Calculated properties

According to PBEsol, monoclinic Cd$_2$AgCu$_3$Ge$_2$S$_4$Se$_4$ (C2, no. 5) has an E$_{mix}$ (ref. Cu$_2$CdGeS$_2$Se$_2$ and Ag$_2$CdGeS$_2$Se$_2$, both Fmm2) of 3.726 meV atom⁻¹.